Calculated properties

Compound; Space group; System; Theory; Seebeck coefficient at 300 K (doping 1e+18 per cm³) [μV/K]; Seebeck coefficient at 300 K (doping 1e+19 per cm³) [μV/K]; Seebeck coefficient at 300 K (doping 1e+20 per cm³) [μV/K]; Seebeck coefficient at 300 K (doping 1e+21 per cm³) [μV/K]
LaSiBO5; P31; holes; r2SCAN + SOC; 716; 518; 318; 106